- rearranged form of bare monoclinic HfO2(001), then modified (O replaced by S: 8.5 per nm²), recoil ejection of Hf from the surface, kick along the outward normal to the Hf atom, which has 2 Hf-O and 4 Hf-S bonds to the surface and lies 1.38 Å below the highest atom, 1.06 nm² cell at 0 K: r2SCAN molecular dynamics (remark: not checked against measurements) estimated kinetic energy of outward center-of-mass motion of escaped HfS₂ for a recoil of 16.62 eV 2.34 eV, estimated kinetic energy of outward center-of-mass motion of escaped HfS₂ for a recoil of 25.53 eV 9.33 eV